Computed values

The (110) surface of Ba2LuWO6 (Fm-3m) (5.9 Å film) was studied in N12, where its density of states within about 0.2 eV of the Fermi level equals 0.418 states/eV per atom.